First-principles data

chalcopyrite CuBSe2 (I-42d) | PBEsol | atomic volume 16.6 Å³ per atom
tetragonal NiGaSe<sub>2</sub> (P-4m2) | PBEsol | Debye temperature from elastic constants 248.7 K
orthorhombic CH<sub>4</sub>N<sub>2</sub>Se (P2<sub>1</sub>2<sub>1</sub>2), 1 GPa | HSE06+D3 | c-axis lattice parameter 5.638 Å | D<sub>calc</sub> 2.331 g cm⁻³ | mean nearest-neighbour distance 1.158 Å | distance from hydrogen to the closest atom in its first coordination shell 1.014 Å | longest H bond length in the first coordination shell 1.017 Å
tetragonal MgAu<sub>2</sub>CoC (P4/mmm) | r2SCAN | E<sub>f</sub> 0.32 eV/atom
orthorhombic MgPbS<sub>2</sub> (Pmc2<sub>1</sub>) | PBEsol | calculated energy gap 1.63 eV
orthorhombic C<sub>3</sub>S<sub>2</sub> (tricarbon disulfide) (Cmce), [100]–[010] shear strain: +4.5% | HSE06+D3 | mean nearest-neighbour distance 1.380 Å | distance from sulfur to the closest atom in its first coordination shell 1.542 Å | longest S bond length in the first coordination shell 1.542 Å
trigonal Co<sub>2</sub>Al<sub>2</sub>Ge (P-3m1) | PET-OMat-S (machine-learned potential) | atomic volume 13.6 Å³ per atom
tetragonal BaSn (P4/mmm) | TPSS (remark: doubtful) | density of electronic states g(E) within roughly 0.2 eV on either side of the Fermi level 0.493 states/eV per atom | average Fermi velocity 7.532 10⁵ m/s
monoclinic PbZnTe<sub>2</sub> (C2/m) | r2SCAN | atomic volume 32.2 Å³ per atom
KZnBi (P4/nmm) | PBEsol | atomic volume 30.0 Å³ per atom
rhombohedral ordered GaSe<sub>0.5</sub>S<sub>0.5</sub> (R3m) | GW (G₀W₀@PBEsol) | calculated minimum vertical band gap 2.239 eV
rhombohedral Cd<sub>7</sub>S<sub>3</sub>Te<sub>4</sub> (R3m) | r2SCAN | E<sub>f</sub> -0.61 eV/atom
VNi7 (Fm-3m) | MEAM (force field) | bulk modulus B 183 GPa
Cd5SSeTe3 (Cm, #8), +4.5% equibiaxial strain in (001) | r2SCAN | avg. in-plane stress (+ = tension) 1.813 GPa
rhombohedral B<sub>2</sub>PAs (R3m), (10-10)-plane biaxial strain: +1.2% | PBEsol | atomic volume 12.8 Å³ per atom
rock-salt SnTe (Fm-3m), -1.6% uniaxial strain along [001] | HSE06 | calculated minimum vertical band gap 0.155 eV | strain energy 3.433 meV atom⁻¹ | σ<sub>uniaxial</sub> (tensile > 0) -2.479 GPa [expt.: unstrained SnTe (rock-salt, Fm-3m): band gap 0.3 eV (0 K, direct)]